DFT results

adsorbed Sn4 cluster on otherwise adsorbate-free wurtzite ZnO(10-10), most favorable adsorption geometry found, cluster unreacted with the surface | r2SCAN+rVV10 (remark: this method missed its lab check) | cohesive energy per atom of the adsorbed cluster, including its bonding to the surface, vs. free atoms (positive = bound): 3.25 eV | reaction energy for dissociation into adsorbed fragments of 2 and 2 atoms: 1.27 eV